crystal  symmetry  case  theory  result
Cs2NaLaP2  P42/nmc  -  DFT (r2SCAN)  formation energy -0.9 eV per atom
MgPb5  C2/m  -  DFT (r2SCAN)  formation energy 0.0 eV per atom
ScIr3C  Pm-3m  -  DFT (r2SCAN)  density 15.17 g/cm³; energy above competing phases 330 meV/atom; cohesive energy 6.87 eV/atom; states at Fermi level 0.36 per eV per atom
Sr2MnTcO6  P-3m1  -  r2SCAN+U  net magnetic moment 0.0 μB per atom
ZrNiAl  P-62m  -  DFT (r2SCAN)  density 6.18 g/cm³; energy above competing phases -63 meV/atom; cohesive energy 5.32 eV/atom; states at Fermi level 0.34 per eV per atom
FeBr2  Pnma  element: Fe  r2SCAN+U+V (U and V by linear response)  band gap by r2SCAN+U+V 4.09 eV
Bi2MnGaO6  Pc  -  r2SCAN+U+rVV10  volume 13 Å³ per atom
Li5BiS4  R-3m  -  r2SCAN+rVV10  computed least direct gap 1.73 eV